First-principles data

According to r2SCAN meta-GGA, Pt3PdIr in P-1, No. 2 has a principal EFG component Vzz at the Ir site of 1.85 ×10²¹ V/m², an EFG asymmetry parameter η at the Ir site of 0.98, an Ir NQCC (absolute value) of 36.5 MHz and a highest Ir NQR frequency of 20.9 MHz. At the r2SCAN meta-GGA level, Cu2Pd8Ni in C2/m, No. 12 shows a Cu NQCC (absolute value) of 3.49 MHz and a highest Cu NQR frequency of 1.85 MHz. At the r2SCAN meta-GGA level, IrSr2K3O6 in C2/m, No. 12 shows an Ir NQCC (absolute value) of 414 MHz and a highest Ir NQR frequency of 207 MHz. According to r2SCAN meta-GGA, Ir6RuV3 in P21/m, No. 11 has an EFG asymmetry parameter η at the Ru site of 0.46.